- Si0.5Ge0.5(100)-(2×1), with one H on each dimer atom versus amorphous SiO2 with 4.1 OH per nm², initial uptake of tricarbonyl(trimethylenemethane)ruthenium after the inhibitor (dimethylamino)trimethylsilane (100 Pa; a full layer wherever it stays), precursor supplied at 10 Pa: transition-state theory on HSE06-D3(BJ)//r2SCAN+rVV10 (no better than guessing on published processes) (remark: r2SCAN+rVV10 missed its lab check on sticking probabilities; first steps on ideal surfaces, not a film's selectivity; one patch of a glass that a learned potential made; the limits are for a further step that takes 1 s or no time; the reference surface relaxed to a lower form; the slab has a lower form; this approach missed its lab check on selectivity; uptake on H-terminated SiGe is rough; uptake on SiO2 is rough) lower limit of log10 of the uptake rate on H-terminated SiGe over that on SiO2 (150 °C) 19.1, lower limit of log10 of the uptake rate on H-terminated SiGe over that on SiO2 (250 °C) 15.6, upper limit of log10 of the uptake rate on H-terminated SiGe over that on SiO2 (150 °C) 23.0, upper limit of log10 of the uptake rate on H-terminated SiGe over that on SiO2 (250 °C) 19.5